At the r²SCAN level, ScGaN2 in C2/m, No. 12 (on the lattice of ScInN2) shows an average nearest-neighbour interatomic distance of 2.196 angstrom and a mean distance d_avg of the 6 nearest atoms from the Ga site of 2.271 angstrom. At the Hartree-Fock level, Cs4Sn4BrCl11 in Pm (remark: doubtful: the cell and its end members may not have kept one structure) shows a mixing enthalpy with respect to Pnma CsSnBr3 and Pnma CsSnCl3 of -1.091 meV/atom. At the r2SCAN+D3(BJ) level, ScZn2SbSO5 in P1, No. 1 (remark: doubtful: it includes the strain energy of another functional's geometry) shows a ΔEf of -1.9 eV atom⁻¹. According to PBEsol, AlNi2In in P6_3/mmc, No. 194 has a lowest zone-center optical phonon frequency (negative if imaginary) of 106.0 cm^-1, a ρab (phonon-limited, 300 K) of 5.479 micro-ohm cm, a phonon-limited resistivity along the c axis at 300 K of 7.148 micro-ohm cm, an electron-phonon coupling parameter of 0.179 and an electron mean free path at 300 K of 16.62 nm. At the MGGAC level, WV2 in Fd-3m, No. 227 shows a N(E) within ~0.2 eV of EF of 0.499 states/eV per atom. According to PET-OMat-S+D3(BJ) (machine-learned potential), BeP in C2/m has an average κL at 300 K of 43.94 W/m-K and an orientation-averaged phonon thermal conductivity at 300 K for isotopically pure material of 43.94 W/m-K. At the optB88-vdW level, BaAgIn2 in R3m, No. 160 shows a N(E) within ~0.2 eV of EF of 0.519 states/eV per atom and a mean Fermi velocity ⟨vF⟩ of 5.574 10⁵ m/s. At the RPA@r2SCAN level, VMnAl in I4mm shows a ΔEf of -0.3 eV atom⁻¹. At the r²SCAN level, Zr3AuZn2 in P4mm, No. 99 shows a ΔEf of -0.3 eV atom⁻¹. At the r²SCAN level, MgTiIrZn in F-43m, No. 216 shows a unit-cell parameter a of 6.227 angstrom, a crystallographic density Dx of 9.070 g/cm³ and an average nearest-neighbour interatomic distance of 2.697 angstrom. At the r²SCAN level, LuMoO4F in P-1, No. 2 shows an electron effective mass m* of 1.89 m_e. At the PBEsol+DMFT level, B2 MnPd in Pm-3m (-2.4% biaxial strain in the (001) plane) (remark: not the ground state) shows a maximum long-time d-shell magnetic moment in the paramagnetic phase of 3.991 μB and a largest instantaneous d-shell magnetic moment of 4.066 μB. According to r2SCAN+D3(BJ), α-RbN3 in I4/mcm has an average volume per atom of 18 A^3/atom. At the LDA (VWN) level, SmAg2In in I4/mmm, No. 139 shows a calculated energy band gap of 0.0 eV. At the PET-OMat-S (machine-learned potential) level, D022 VPt3 in I4/mmm, No. 139 (+1.5% uniaxial strain along [110], other dimensions held) shows a lowest zone-center optical phonon frequency (negative if imaginary) of 97.65 cm^-1. At the r²SCAN level, hafnon (HfSiO4) (-2% biaxial strain in the (110) plane) shows an E_strained − E_unstrained of 9.807 meV/atom and an average in-plane stress (tensile positive) of -7.376 GPa. According to PBEsol+SOC, ZrTiPt2Si2 in P-4m2 has an orientationally averaged effective hole mass (harmonic average) of 0.595 m_e. At the HISS level, InAgSn8 in C222 shows a calculated energy band gap of 0.0 eV. According to r²SCAN, AuInS2 in R-3m, No. 166 (+2% uniaxial strain along [0001], other dimensions held) has an E_strained − E_unstrained of 7.157 meV/atom and a σ_uniaxial (tensile > 0) of 4.757 GPa. At the Stillinger-Weber (force field) level, Cd3HgS2Te2 in R3m, No. 160 shows an average volume per atom of 29 A^3/atom. According to r2SCAN+D3(BJ)-ATM, Ra2ZnF6 in P-3m1 has an average volume per atom of 15 A^3/atom. At the r²SCAN level, Ca6SnSe2S6 in Fm-3m shows a calculated energy band gap of 1.5 eV. At the PBEsol level, Li4BaN2 in I4_1/amd, No. 141 shows an elastic constant C13 of 23.98 GPa, an elastic constant C33 of 124.2 GPa, an elastic constant C44 of 10.62 GPa, a Poisson's ratio (Voigt–Reuss–Hill average) of 0.320, a longitudinal acoustic velocity (polycrystalline average) of 5.091 km s⁻¹ and a polycrystalline transverse sound velocity of 2.619 km s⁻¹. According to LDA, Ag2CrInO4 in C2/m, No. 12 (remark: not the ground state; doubtful: it includes the strain energy of another functional's geometry) has a ΔEf of -1.4 eV atom⁻¹. At the PBEsol level, CaMgAuAl in Cmc2_1, No. 36 shows a lowest zone-center optical phonon frequency (negative if imaginary) of 66.53 cm^-1, an electron-phonon coupling parameter of 0.279 and an electron mean free path at 300 K of 10.60 nm. At the r²SCAN level, GeSiS4 in I-4, No. 82 shows a θD from elastic constants of 305.2 K. According to RPA@r2SCAN, MoRu in Pmmn, No. 59 (remark: doubtful: it includes the strain energy of another functional's geometry) has a ΔEf of 0.1 eV atom⁻¹. At the SOGGA level, Zr2CrFe3 in R-3m, No. 166 (remark: not the ground state) shows a ΔEf of -0.2 eV atom⁻¹. According to WC, YNbSe4 in I41/a has an orientationally averaged effective hole mass (harmonic average) of 0.769 m_e. According to HSE06+D3(BJ), Nb4S5Se3 in P3m1 (remark: without LO-TO splitting) has a top zone-centre optical mode of 413 cm^-1. According to PBEsol, NbNiB4 in Cmmm, No. 65 has an average volume per atom of 8 A^3/atom. At the LDA level, CoGe2 in I4/mcm, No. 140 shows an average volume per atom of 13 A^3/atom.